Within r2SCAN+rVV10, Sn-doped tetragonal HfO2 (P42/nmc) with 3.12% of the cation sites substituted (no applied stress, one SQS realization with cell contents Hf31SnO64) (remark: not checked against measurements) is found to have a B_VRH of 198 GPa and a Hill average of the shear modulus, μH of 67 GPa.